1. amorphous InGaZnO4 of low density (5.53 g/cm³), O atom (bonded to 2 Ga and 1 Zn; 2.49 Å from the defect) at an O vacancy (charge +2; the missing O was bonded to 2 Ga and 2 Zn; nearest metals Zn at 2.1 Å, Ga at 2.3 Å, Ga at 2.4 Å, Zn at 2.4 Å and Ga at 2.9 Å): r2SCAN (remark: such values missed their lab check; a learned potential made the glass) quadrupole coupling C_Q of ¹⁷O 5.80 MHz, field-gradient asymmetry η 0.38